{"formula": "In2Ga4P3As3", "sg": "P3m1", "xc": "PET-OMat-S (machine-learned potential)", "remark": "without LO-TO splitting", "top zone-centre optical mode [1/cm]": 351}